Relaxed structures from a DFT study of interstitial V at the perfect 60° dislocation in Si (Fd-3m)

They can include metastable forms and reference structures, such as a clean host or a free molecule. Learned potentials proposed many of the starting structures, and made any amorphous part.

The defect in the dipole's cell (Si576V, charge +1, net moment 2 μB), relaxed in r2SCAN:
577
Lattice="18.2425 -18.9558 -1.0481 21.6862 18.9558 0.6063 0 0 15.3992" pbc="T T T"
Si 23.823 -0.402 -0.172
Si 25.96 0.445 -0.179
Si 17.629 -2.76 -0.058
Si 19.821 -16.2 0.005
Si 22.107 -15.402 0.019
Si 15.479 -3.596 0.007
Si 22.107 -3.559 -0.029
Si 24.315 -2.739 -0.006
Si 15.487 -15.432 0.059
Si 15.638 -13.081 0.128
Si 22.272 -13.033 0.069
Si 24.546 -12.27 0.111
Si 17.843 -12.249 0.084
Si 17.89 -9.889 0.104
Si 24.593 -9.875 0.11
Si 20.101 -9.084 0.081
Si 13.5 -6.832 0.142
Si 20.049 -6.721 0.051
Si 26.843 -6.649 0.127
Si 15.642 -5.949 0.086
Si 22.261 -5.925 0.052
Si 29.096 -3.305 0.147
Si 11.3 -3.178 0.141
Si 13.542 -9.149 0.17
Si 26.849 -9.076 0.17
Si 29.096 -5.76 0.191
Si 11.342 -9.88 0.335
Si 31.539 -2.638 0.35
Si 10.893 -0.93 0.33
Si 32.237 -0.332 0.444
Si 9.129 -6.14 0.477
Si 38.794 -0.425 0.51
Si 34.51 0.395 0.512
Si 6.914 -6.78 0.598
Si 9.145 -3.855 0.585
Si 34.956 2.73 0.718
Si 4.991 -2.745 0.752
Si 30.829 3.847 0.874
Si 33.027 6.771 0.872
Si 5.435 -0.409 0.966
Si 7.71 0.31 1.036
Si 1.145 0.413 0.97
Si 30.811 6.13 0.992
Si 8.399 2.62 1.132
Si 28.596 9.87 1.131
Si 29.058 0.888 1.163
Si 28.675 3.143 1.273
Si 10.841 3.289 1.342
Si 10.839 5.742 1.297
Si 26.406 6.85 1.323
Si 13.086 9.059 1.316
Si 26.391 9.162 1.294
Si 24.299 13.074 1.343
Si 17.675 5.914 1.433
Si 24.278 5.959 1.371
Si 13.092 6.633 1.361
Si 19.885 6.718 1.428
Si 19.832 9.08 1.396
Si 15.341 9.861 1.374
Si 22.04 9.892 1.362
Si 22.092 12.248 1.387
Si 15.39 12.256 1.372
Si 17.663 13.022 1.41
Si 24.457 15.424 1.415
Si 15.619 2.724 1.496
Si 22.322 2.754 1.546
Si 17.826 3.548 1.513
Si 24.465 3.617 1.47
Si 17.832 15.389 1.46
Si 20.117 16.189 1.471
Si 13.976 -0.459 1.676
Si 20.547 -0.408 1.734
Si 16.115 0.388 1.667
Si 22.726 0.412 1.748
Si 27.184 -0.295 1.77
Si 18.757 -15.398 1.942
Si 18.759 -3.565 1.883
Si 14.376 -2.81 1.927
Si 20.945 -2.757 1.875
Si 16.522 -16.237 1.964
Si 18.928 -13.038 1.999
Si 21.167 -12.237 1.995
Si 21.219 -9.869 2.005
Si 16.797 -9.095 2.034
Si 23.457 -9.08 2.024
Si 16.739 -6.742 2.011
Si 23.42 -6.699 1.988
Si 18.924 -5.925 1.968
Si 25.655 -5.884 2.028
Si 12.363 -3.909 2.045
Si 25.545 -3.498 1.951
Si 27.786 -2.61 2.01
Si 14.58 -12.26 2.061
Si 14.613 -9.924 2.091
Si 27.973 -9.922 2.113
Si 30.229 -6.621 2.139
Si 12.433 -6.193 2.12
Si 32.518 -5.881 2.245
Si 10.233 -9.17 2.297
Si 32.64 -3.495 2.283
Si 34.986 -2.762 2.345
Si 31.182 0.703 2.265
Si 10.226 -6.868 2.362
Si 35.497 -0.431 2.437
Si 5.866 -5.96 2.546
Si 8.126 -2.95 2.545
Si 37.768 0.382 2.453
Si 5.939 -3.633 2.645
Si 31.769 2.927 2.741
Si 33.969 3.615 2.659
Si 10.846 -0.898 2.775
Si 34.062 5.944 2.764
Si 2.189 -0.396 2.896
Si 4.478 0.406 2.934
Si 8.568 -0.668 2.957
Si 4.952 2.743 2.992
Si 29.709 6.811 2.971
Si 29.693 9.118 3.022
Si 7.299 3.465 3.059
Si 7.418 5.856 3.093
Si 27.521 6.071 3.211
Si 9.707 6.598 3.199
Si 11.961 9.901 3.223
Si 25.299 9.948 3.213
Si 12.148 2.623 3.323
Si 27.703 3.698 3.289
Si 14.283 5.876 3.307
Si 16.517 6.693 3.344
Si 23.187 6.757 3.291
Si 16.479 9.072 3.308
Si 23.126 9.104 3.282
Si 18.717 9.863 3.322
Si 18.771 12.231 3.332
Si 25.344 12.274 3.257
Si 21.011 13.032 3.326
Si 25.553 2.779 3.406
Si 14.395 3.494 3.385
Si 21.161 3.576 3.43
Si 21.006 5.933 3.361
Si 21.189 15.392 3.386
Si 23.432 16.223 3.368
Si 12.69 0.305 3.503
Si 18.984 2.749 3.459
Si 17.224 -0.423 3.634
Si 19.389 0.403 3.627
Si 23.945 -0.382 3.694
Si 26.125 0.484 3.719
Si 22.116 -3.548 3.82
Si 17.637 -2.766 3.798
Si 24.334 -2.735 3.849
Si 19.821 -16.195 3.856
Si 15.468 -15.431 3.896
Si 22.103 -15.394 3.869
Si 22.27 -13.028 3.918
Si 17.841 -12.249 3.932
Si 20.102 -9.082 3.929
Si 20.053 -6.716 3.898
Si 15.64 -5.957 3.94
Si 22.267 -5.918 3.9
Si 15.489 -3.602 3.852
Si 11.222 -3 3.855
Si 15.63 -13.076 3.968
Si 24.544 -12.266 3.958
Si 17.89 -9.888 3.952
Si 24.592 -9.873 3.957
Si 13.542 -9.185 4.049
Si 26.848 -9.077 4.018
Si 13.511 -6.874 4.046
Si 26.839 -6.652 3.975
Si 29.09 -5.766 4.035
Si 29.083 -3.316 3.989
Si 11.334 -9.91 4.189
Si 31.504 -2.643 4.191
Si 32.051 -0.306 4.215
Si 9.139 -6.097 4.315
Si 34.399 0.409 4.326
Si 6.924 -6.752 4.44
Si 9.136 -3.798 4.409
Si 38.805 -0.43 4.363
Si 5.016 -2.747 4.619
Si 34.926 2.734 4.554
Si 30.787 3.767 4.732
Si 33.016 6.737 4.723
Si 1.133 0.42 4.814
Si 30.804 6.064 4.847
Si 5.536 -0.422 4.856
Si 7.88 0.289 4.974
Si 8.432 2.626 4.993
Si 28.618 9.893 4.974
Si 26.403 6.927 5.124
Si 26.396 9.227 5.132
Si 10.856 3.297 5.201
V 26.547 4.458 5.235
Si 10.846 5.747 5.151
Si 24.259 5.96 5.216
Si 13.096 6.635 5.212
Si 13.087 9.06 5.167
Si 19.83 9.077 5.249
Si 15.342 9.86 5.225
Si 22.041 9.882 5.222
Si 22.095 12.243 5.244
Si 15.392 12.252 5.224
Si 24.304 13.069 5.208
Si 15.61 2.724 5.344
Si 28.718 2.936 5.323
Si 24.338 3.549 5.324
Si 17.669 5.909 5.284
Si 19.879 6.713 5.282
Si 17.664 13.016 5.261
Si 17.834 15.382 5.31
Si 24.472 15.423 5.279
Si 20.116 16.186 5.32
Si 22.216 2.722 5.387
Si 17.824 3.542 5.367
Si 13.844 -0.504 5.498
Si 16.01 0.376 5.5
Si 20.554 -0.414 5.564
Si 22.729 0.395 5.568
Si 18.763 -3.57 5.736
Si 20.947 -2.761 5.724
Si 27.264 -0.343 5.702
Si 16.505 -16.232 5.807
Si 18.748 -15.4 5.791
Si 18.923 -13.04 5.849
Si 21.164 -12.239 5.846
Si 23.417 -6.704 5.84
Si 18.931 -5.928 5.819
Si 12.291 -3.74 5.808
Si 25.545 -3.51 5.808
Si 14.378 -2.813 5.764
Si 14.592 -12.274 5.917
Si 21.216 -9.871 5.856
Si 16.8 -9.094 5.884
Si 23.455 -9.084 5.874
Si 16.747 -6.74 5.861
Si 12.386 -6.066 5.936
Si 25.652 -5.892 5.881
Si 27.798 -2.657 5.877
Si 14.628 -9.949 5.951
Si 27.974 -9.918 5.963
Si 30.229 -6.616 5.988
Si 10.241 -9.151 6.139
Si 32.517 -5.872 6.09
Si 32.64 -3.481 6.123
Si 10.219 -6.846 6.201
Si 34.985 -2.756 6.186
Si 35.461 -0.419 6.244
Si 31.357 0.658 6.23
Si 37.749 0.386 6.282
Si 5.882 -5.959 6.404
Si 8.187 -2.951 6.418
Si 5.983 -3.627 6.509
Si 29.079 0.878 6.471
Si 33.992 3.626 6.519
Si 31.803 2.937 6.609
Si 34.07 5.95 6.622
Si 2.168 -0.392 6.726
Si 4.438 0.418 6.744
Si 4.951 2.749 6.833
Si 29.716 6.837 6.793
Si 8.77 -0.727 6.915
Si 7.299 3.48 6.899
Si 7.417 5.867 6.938
Si 29.701 9.141 6.871
Si 9.707 6.604 7.047
Si 27.513 6.166 7.067
Si 23.134 9.08 7.137
Si 11.962 9.905 7.072
Si 25.312 9.918 7.098
Si 25.359 12.257 7.113
Si 12.151 2.592 7.181
Si 25.547 2.77 7.232
Si 14.391 3.483 7.239
Si 14.28 5.868 7.159
Si 21.001 5.919 7.211
Si 16.513 6.688 7.196
Si 23.188 6.723 7.169
Si 16.476 9.067 7.158
Si 18.713 9.859 7.174
Si 18.768 12.226 7.184
Si 21.006 13.028 7.177
Si 21.181 15.388 7.234
Si 23.417 16.227 7.211
Si 18.983 2.743 7.317
Si 21.162 3.562 7.322
Si 27.649 3.833 7.255
Si 17.22 -0.42 7.448
Si 12.753 0.278 7.426
Si 23.834 -0.398 7.539
Si 19.398 0.398 7.46
Si 25.982 0.433 7.517
Si 17.627 -2.762 7.641
Si 19.821 -16.199 7.704
Si 22.107 -15.401 7.719
Si 15.477 -3.598 7.707
Si 22.112 -3.554 7.672
Si 24.327 -2.739 7.701
Si 15.475 -15.431 7.757
Si 15.633 -13.08 7.828
Si 22.272 -13.033 7.769
Si 24.546 -12.271 7.811
Si 17.84 -12.248 7.784
Si 17.889 -9.889 7.803
Si 24.593 -9.876 7.809
Si 20.101 -9.083 7.78
Si 13.499 -6.833 7.842
Si 20.05 -6.719 7.751
Si 26.843 -6.652 7.827
Si 15.641 -5.95 7.785
Si 22.263 -5.922 7.751
Si 11.299 -3.181 7.841
Si 13.54 -9.151 7.87
Si 26.849 -9.077 7.869
Si 29.097 -5.767 7.894
Si 29.101 -3.317 7.852
Si 11.341 -9.881 8.037
Si 10.893 -0.932 8.029
Si 31.539 -2.639 8.051
Si 32.227 -0.329 8.144
Si 9.128 -6.145 8.177
Si 38.794 -0.424 8.206
Si 34.501 0.397 8.211
Si 6.913 -6.787 8.298
Si 9.143 -3.859 8.284
Si 34.938 2.734 8.416
Si 4.991 -2.746 8.452
Si 30.808 3.843 8.574
Si 33.021 6.769 8.571
Si 5.435 -0.41 8.665
Si 7.71 0.31 8.736
Si 1.144 0.415 8.669
Si 30.804 6.128 8.695
Si 8.4 2.619 8.832
Si 28.597 9.862 8.833
Si 29.055 0.876 8.909
Si 10.842 3.289 9.042
Si 10.84 5.742 8.996
Si 26.418 6.802 9.034
Si 13.085 9.059 9.016
Si 26.401 9.127 9
Si 24.299 13.072 9.046
Si 28.691 3.124 9.147
Si 17.67 5.912 9.133
Si 24.279 5.928 9.092
Si 13.092 6.633 9.06
Si 19.88 6.711 9.132
Si 19.831 9.073 9.098
Si 15.34 9.861 9.073
Si 22.042 9.877 9.069
Si 22.094 12.237 9.088
Si 15.389 12.256 9.071
Si 17.662 13.021 9.109
Si 24.457 15.423 9.114
Si 15.618 2.723 9.198
Si 22.309 2.743 9.246
Si 17.824 3.547 9.22
Si 24.458 3.582 9.159
Si 17.831 15.389 9.158
Si 20.116 16.19 9.17
Si 13.975 -0.459 9.374
Si 20.539 -0.415 9.434
Si 16.114 0.387 9.366
Si 22.715 0.403 9.447
Si 27.176 -0.314 9.479
Si 18.755 -15.397 9.639
Si 18.757 -3.568 9.582
Si 14.377 -2.808 9.626
Si 20.942 -2.762 9.574
Si 16.517 -16.236 9.659
Si 18.927 -13.038 9.697
Si 21.166 -12.237 9.694
Si 21.218 -9.87 9.705
Si 16.795 -9.097 9.734
Si 23.456 -9.081 9.723
Si 16.738 -6.744 9.71
Si 23.419 -6.701 9.688
Si 18.922 -5.928 9.668
Si 25.655 -5.89 9.73
Si 12.364 -3.907 9.745
Si 25.548 -3.507 9.655
Si 27.79 -2.622 9.712
Si 14.574 -12.26 9.761
Si 14.611 -9.924 9.791
Si 27.973 -9.923 9.813
Si 30.23 -6.625 9.842
Si 12.436 -6.19 9.819
Si 32.518 -5.883 9.944
Si 10.237 -9.162 10
Si 32.641 -3.496 9.982
Si 34.987 -2.762 10.044
Si 31.189 0.699 9.983
Si 10.23 -6.862 10.063
Si 35.499 -0.431 10.132
Si 37.769 0.383 10.149
Si 5.865 -5.964 10.246
Si 8.126 -2.952 10.244
Si 5.939 -3.637 10.344
Si 33.958 3.616 10.364
Si 10.847 -0.898 10.475
Si 31.755 2.934 10.451
Si 34.053 5.946 10.468
Si 2.189 -0.395 10.593
Si 4.478 0.406 10.633
Si 8.568 -0.67 10.656
Si 4.952 2.743 10.691
Si 29.712 6.831 10.67
Si 29.698 9.133 10.731
Si 7.299 3.465 10.758
Si 7.419 5.856 10.792
Si 27.545 6.058 10.944
Si 9.707 6.597 10.898
Si 11.961 9.898 10.924
Si 25.307 9.932 10.918
Si 12.149 2.623 11.023
Si 14.283 5.876 11.007
Si 16.516 6.691 11.045
Si 23.18 6.729 11.015
Si 16.479 9.071 11.007
Si 23.133 9.083 10.986
Si 18.716 9.861 11.022
Si 18.771 12.229 11.031
Si 25.345 12.26 10.951
Si 21.011 13.031 11.023
Si 25.552 2.787 11.11
Si 14.395 3.493 11.087
Si 21.172 3.559 11.149
Si 27.626 3.737 11.117
Si 20.999 5.916 11.062
Si 21.189 15.392 11.083
Si 23.432 16.224 11.066
Si 12.691 0.305 11.203
Si 18.991 2.746 11.164
Si 17.222 -0.425 11.333
Si 19.385 0.4 11.329
Si 23.92 -0.396 11.396
Si 26.085 0.48 11.398
Si 22.11 -3.556 11.52
Si 17.636 -2.767 11.497
Si 24.326 -2.743 11.546
Si 19.82 -16.195 11.554
Si 15.469 -15.431 11.594
Si 22.103 -15.394 11.567
Si 22.27 -13.028 11.617
Si 17.839 -12.25 11.631
Si 20.1 -9.085 11.628
Si 20.049 -6.72 11.597
Si 15.641 -5.956 11.64
Si 22.263 -5.923 11.6
Si 15.489 -3.602 11.551
Si 11.222 -2.999 11.555
Si 15.629 -13.077 11.666
Si 24.544 -12.267 11.658
Si 17.888 -9.89 11.652
Si 24.591 -9.874 11.657
Si 13.544 -9.182 11.75
Si 26.848 -9.079 11.719
Si 13.512 -6.872 11.746
Si 26.84 -6.655 11.677
Si 29.09 -5.768 11.738
Si 29.084 -3.318 11.691
Si 11.338 -9.904 11.892
Si 31.508 -2.646 11.891
Si 32.072 -0.314 11.919
Si 9.137 -6.096 12.015
Si 34.412 0.407 12.026
Si 6.923 -6.754 12.14
Si 9.137 -3.797 12.109
Si 38.806 -0.429 12.06
Si 5.016 -2.747 12.317
Si 34.928 2.733 12.253
Si 33.013 6.744 12.431
Si 1.133 0.42 12.512
Si 30.801 3.785 12.459
Si 5.535 -0.422 12.555
Si 30.799 6.083 12.556
Si 7.88 0.289 12.673
Si 8.432 2.625 12.692
Si 28.599 9.894 12.678
Si 26.416 6.868 12.831
Si 26.391 9.177 12.824
Si 10.856 3.296 12.901
Si 10.846 5.747 12.851
Si 24.291 5.945 12.932
Si 13.096 6.635 12.913
Si 13.087 9.059 12.868
Si 19.832 9.075 12.947
Si 15.342 9.859 12.925
Si 22.042 9.885 12.916
Si 22.095 12.244 12.939
Si 15.392 12.251 12.923
Si 24.305 13.068 12.9
Si 15.613 2.724 13.045
Si 28.723 2.983 13.045
Si 24.441 3.589 13.023
Si 17.668 5.909 12.984
Si 19.879 6.71 12.981
Si 17.665 13.017 12.959
Si 17.835 15.382 13.008
Si 24.473 15.422 12.974
Si 20.117 16.186 13.017
Si 22.297 2.752 13.088
Si 17.829 3.541 13.069
Si 13.845 -0.503 13.198
Si 16.012 0.377 13.201
Si 20.548 -0.416 13.264
Si 22.71 0.409 13.261
Si 18.761 -3.571 13.436
Si 20.944 -2.762 13.424
Si 27.245 -0.322 13.391
Si 16.509 -16.233 13.504
Si 18.751 -15.401 13.489
Si 18.924 -13.041 13.547
Si 21.164 -12.24 13.545
Si 23.416 -6.705 13.539
Si 18.93 -5.93 13.519
Si 12.293 -3.737 13.508
Si 25.541 -3.51 13.504
Si 14.38 -2.811 13.464
Si 14.594 -12.274 13.617
Si 21.216 -9.872 13.555
Si 16.801 -9.095 13.584
Si 23.455 -9.085 13.574
Si 16.746 -6.74 13.561
Si 12.388 -6.062 13.636
Si 25.651 -5.893 13.58
Si 27.788 -2.642 13.567
Si 14.63 -9.949 13.651
Si 27.974 -9.919 13.663
Si 30.229 -6.616 13.689
Si 10.241 -9.143 13.84
Si 32.518 -5.874 13.789
Si 32.642 -3.484 13.823
Si 10.222 -6.84 13.901
Si 34.987 -2.758 13.886
Si 35.469 -0.422 13.945
Si 31.374 0.651 13.927
Si 37.755 0.385 13.982
Si 5.882 -5.955 14.102
Si 8.188 -2.95 14.118
Si 29.094 0.877 14.113
Si 5.984 -3.625 14.209
Si 34.011 3.624 14.225
Si 31.827 2.933 14.313
Si 34.074 5.95 14.323
Si 2.168 -0.392 14.424
Si 4.438 0.418 14.443
Si 4.95 2.749 14.532
Si 29.707 6.853 14.509
Si 8.771 -0.725 14.614
Si 7.298 3.48 14.599
Si 7.417 5.866 14.637
Si 29.702 9.153 14.569
Si 9.707 6.604 14.747
Si 27.554 3.911 14.823
Si 27.499 6.192 14.76
Si 23.184 6.746 14.849
Si 23.135 9.098 14.833
Si 11.962 9.905 14.773
Si 25.316 9.928 14.774
Si 25.359 12.261 14.807
Si 12.151 2.592 14.881
Si 14.392 3.483 14.938
Si 14.281 5.868 14.86
Si 21.007 5.92 14.909
Si 16.515 6.688 14.896
Si 16.478 9.068 14.858
Si 18.714 9.861 14.871
Si 18.769 12.228 14.882
Si 21.006 13.032 14.872
Si 21.181 15.391 14.931
Si 23.418 16.226 14.908
Si 19 2.748 15.016
Si 25.554 2.794 14.954
Si 21.184 3.561 15.004
Si 12.754 0.279 15.126
Si 17.222 -0.418 15.15
Si 19.399 0.401 15.16
